Computed values

TaNbMoMn (P4mm) / r2SCAN+rVV10 / density of states within about 0.4 eV of the Fermi level: 0.619 states/eV per atom
ZrTiTa$_{3}$Si$_{4}$ (P2$_{1}$) / HSE12s / density of states within about 0.4 eV of the Fermi level: 0.301 states/eV per atom / energy of mixing from Ti2Ta3Si4 and Zr2Ta3Si4 in the P21/c structure: 5.543 meV/atom
Pd$_{2}$Ge (P31m) / HSE12 / density of states within about 0.4 eV of the Fermi level: 0.183 states/eV per atom
MgLa3O (Pm-3m), neutral Mg-on-La antisite, 40-atom cell / rev-vdW-DF2 / density of states within about 0.4 eV of the Fermi level: 0.808 states/eV per atom
HfNbTe$_{4}$ (P-3m1), point defect Bi$_{Nb}$, 1 out of 4 / rVV10 / density of states within about 0.4 eV of the Fermi level: 0.479 states/eV per atom
La$_{6}$SbBi$_{5}$ (C2/m), point defect Sn$_{Bi}$ (site 1 of 3), 1 out of 15 / HSE06 / density of states within about 0.4 eV of the Fermi level: 0.201 states/eV per atom
ScBiFe$_{2}$O$_{6}$ (R3), point defect Co$_{Fe}$ (site 2 of 2), doped with 7.14% cobalt / PBEsol / density of states within about 0.4 eV of the Fermi level: 0.457 states/eV per atom / spin polarisation near the Fermi level: -88.20 % / net spin moment of the cell: 41 μB / largest spin moment on one atom: 3.352 μB
TiRh$_{4}$Zn$_{2}$Al (P4/mmm), point defect Hf$_{Ti}$, 1 out of 4 / r2SCAN / density of states within about 0.4 eV of the Fermi level: 0.239 states/eV per atom
CeNiSb$_{2}$ (P4/nmm), point defect V$_{Ni}^{×}$, 32 atoms per supercell / PBEsol / density of states within about 0.4 eV of the Fermi level: 2.151 states/eV per atom
Ni$_{2}$AuCuSn$_{4}$ (P-3m1), point defect Bi$_{Sn}$ (next to 3 Cu and 3 Ni), 1 out of 16 / PBEsol / density of states within about 0.4 eV of the Fermi level: 0.444 states/eV per atom
Sc$_{3}$FeSi$_{3}$ (C2/m), point defect Ti$_{Sc}$ (10-fold site), 1 out of 18 / HSE06 / density of states within about 0.4 eV of the Fermi level: 0.403 states/eV per atom
PuO (R-3m), point defect V$_{Pu}^{×}$, 28 atoms per supercell / PBEsol (remark: doubtful) / density of states within about 0.4 eV of the Fermi level: 1.975 states/eV per atom / spin polarisation near the Fermi level: 3.87 %